compound  space group  system  functional  remark  result  measured
indium(III) nitride  -  -  r²SCAN  -  lattice constant a 3.548 Å; lattice constant c 5.721 Å  a = 3.533, c = 5.692 Å
Sc2ZrO  Cmmm  neutral O vacancy, 36-atom cell, from the pure elements  MACE-MPA-0 (machine-learned potential)  -  formation energy 6.42 eV  -
Sr2AuCu3As4  P-4m2, no. 115  phosphorus dopant on an arsenic site (PAs) (site 1 of 3), 1/16 substitution  r²SCAN  -  density of states within about 0.4 eV of the Fermi level 0.337 states/eV per atom  -
(100)-oriented TaRhNiZn surface  I-4m2, no. 119  slab thickness = 5.8 Å  GGA-PBEsol  -  density of states within about 0.2 eV of the Fermi level 0.796 states/eV per atom  -
YInS3  Cm  -  HSE06+D3  -  volume 25.5 Å³/atom  -
ordered Mg1.5Zn0.5GaPN4  P1, no. 1  -  GGA-PBEsol  -  volume 10.9 Å³/atom  -
RaO  P63/mmc  (11-20) surface, 3.9 Å film  PET-MAD-S 1.6 (machine-learned potential)  -  surface energy 0.17 J/m2  -
(100)-oriented K2CdSbH surface  P21/m, no. 11  slab thickness = 14.1 Å  GGA-PBEsol  -  ionization energy 2.04 eV  -
BaAl4S7  Pmn21  Se substituting for S (site 3 of 4), 1 in 14  DD-RSH-CAM  -  calculated widest gap near the Fermi level 4.765 eV; calculated gap between filled and empty levels 4.765 eV  -
Ti4WGe3  I4/mcm  -  PET-OMAD-S (machine-learned potential)  -  bulk modulus 152 GPa  -
TbIr3B2  P6/mmm, no. 191  gallium dopant on a boron site (GaB), 1/12 substitution  PET-OMat-S (machine-learned potential)  -  substitution energy 0.29 eV  -
Rb2NiSb2  Cmcm  (100) surface, 7.3 Å film  r²SCAN+rVV10  -  electron affinity 1.80 eV  -
(010)-oriented Ir5Pt surface  Cmmm, no. 65  slab thickness = 5.8 Å  HSE06  doubtful: it includes the strain energy of another functional's geometry  surface energy 3.52 J/m2  -
ordered MoS0.5Se1.25Te0.25  Pm, no. 6  neutral selenium antisite on the sulfur site (SeS) (site 2 of 2), 24 atoms per supercell  r²SCAN+D3(BJ)  -  calculated widest gap near the Fermi level 0.815 eV; calculated gap between filled and empty levels 0.815 eV  -
BaNbO3  P63/mmc, no. 194  antimony dopant on a niobium site (SbNb), 1/8 substitution  GGA-PBEsol  -  substitution energy 4.18 eV  -
Mo6Ag  Fmmm, no. 69  -  HSE12s  -  density of states within about 0.2 eV of the Fermi level 0.485 states/eV per atom  -